Simulation summary

Calculations on the recoil ejection of F from the surface of F/Al(111) at a coverage of 4.8 atoms/nm² (kick along the outward normal to the F atom, which has 1 F-Al bond to the surface and is outermost, 0.83 nm² cell at 0 K, one trajectory after a recoil of 8.143 eV) with r2SCAN molecular dynamics yield a greatest force pulling the F back of 4.73 eV/Å, a rise of the F at the greatest force of 0.53 Å, an angle of its flight from the normal (as the F comes clear) of 2 degrees, a kinetic energy of its lateral motion (as the F comes clear) of 0.00 eV, a kinetic energy of the slab (as the F comes clear) of 0.47 eV and a largest displacement in the slab (as the F comes clear) of 0.57 Å.